Calculated properties

PtPdCo3 (space group Imm2) / r2SCAN meta-GGA / magnetic moment: 1.3 μB per atom
Sc3Se2S2 (space group C2/m), +2% uniaxial strain along [010], other dimensions held / PET-OMat-S (machine-learned potential) / energy relative to the unstrained cell: 2.898 meV/atom / uniaxial stress, positive in tension: 2.058 GPa
TaNbVWTe8 (space group Cm), +3% biaxial strain in the (100) plane / r2SCAN+rVV10 (remark: doubtful) / magnetic moment: 0.2 μB per atom
FeCo8 (space group I4/mmm), +1.6% uniaxial strain along [100], other dimensions held / r2SCAN meta-GGA / density of states within about 0.2 eV of the Fermi level: 0.690 states/eV per atom / spin polarisation near the Fermi level: -63.77 % / largest spin moment on one atom: 2.841 μB
InGa4As3Sb2 (space group Imm2) / MACE-MPA-0 (machine-learned potential) / formation energy: -0.2 eV per atom
lutetium niobate (LuNbO4) (space group I41/amd) / SCAN / formation energy: -3.4 eV per atom
WAl2OF5 (space group I4mm) / SOGGA11 / calculated band gap: 0.0 eV
TaSn2S6 (space group R-3) / rVV10 / elastic constant C33: 34.54 GPa / elastic constant C44: 9.61 GPa / Poisson's ratio (Hill average): 0.267
HfPd4Ga3 (space group R-3m) / DFT (PBEsol) / formation energy: -0.7 eV per atom
ordered Ta0.2Nb0.8 (space group C2/m), on the lattice of ZrNb4 / HSE06 hybrid DFT / density of states within about 0.2 eV of the Fermi level: 1.211 states/eV per atom
Cs2KTiF6 (space group Fm-3m), -0.75% biaxial strain in the (111) plane / MS-PBEl (remark: doubtful: the cells may be in different spin or electronic states, so their differences needn't come from the stated change) / density of states within about 0.2 eV of the Fermi level: 0.559 states/eV per atom
SrZrPI (space group R3m) / SCAN (remark: doubtful: the average over energy may be far from the value at the Fermi level itself, and can even change the other way) / density of states within about 0.2 eV of the Fermi level: 0.413 states/eV per atom
C4H16Cl4FeN2 (space group P21/c), at 1.5 GPa / r2SCAN+D3(BJ) / magnetic moment: 0.1 μB per atom
Ca2ZrPdO6 (space group Fm-3m) / r2SCAN meta-GGA / formation energy: -2.5 eV per atom
Ir3Ge4 (space group R-3m) / MACE-MPA-0 (machine-learned potential) (remark: without LO-TO splitting) / highest zone-center phonon: 218 cm⁻¹
As8Te3 (space group R-3m), -4.5% biaxial strain in the (0001) plane, other dimensions held / rev-vdW-DF2 / density of states within about 0.4 eV of the Fermi level: 0.256 states/eV per atom / mean in-plane stress, positive in tension: -7.096 GPa
ordered In0.5Al0.5Te (space group I-42d) / DFT (PBEsol) / formation energy: -0.2 eV per atom
Ba3Fe2GeO9 (space group P-3m1) / M06-SX / largest spin moment on one atom: 3.915 μB
PtPdSi2 (space group R3m) / PET-OMat-S (machine-learned potential) / volume: 15 Å³ per atom
Ir3B2 (space group Imma), -1% uniaxial strain along [001] / DFT-LDA / density of states within about 0.2 eV of the Fermi level: 0.364 states/eV per atom
Ruddlesden-Popper Ba2ZrO4 (space group I4/mmm), +3% shear strain between [001] and [100] / rigid-ion Morse (force field) / energy relative to the unstrained cell: 1.419 meV/atom / shear stress: 0.890 GPa
Ba3In2Bi4 (space group C2/m), +1% uniaxial strain along [001] / PET-OMAD-S (machine-learned potential) / energy relative to the unstrained cell: 0.364 meV/atom / uniaxial stress, positive in tension: 0.280 GPa
Y4InGaN2 (space group P-6m2) / DFT-LDA (remark: doubtful: it includes the strain energy of another functional's geometry) / formation energy: -1.2 eV per atom
Cd5Pb3S7Te (space group Cm) / WC (remark: doubtful) / hole mass (harmonic mean over directions): 1.580 m_e